Calculated properties

* clean Ru(0001), surface Ru atom (bonded to 9 Ru, and to Hf of the adsorbate; 0.1 Å below the adsorbate-free surface's top heavy atom) beside intact adsorbed Hf(OMe)4, coverage 0.99 per nm²: RPBE ΔSCF on r²SCAN+rVV10 geometries (remark: its lab check passed, but had no case like this) core-level Ru 3d5/2 binding energy (from the Fermi level, calibrated to one measured line) 279.50 eV, core-level Ru 3d5/2 binding-energy shift (relative to the substrate's own line) -0.50 eV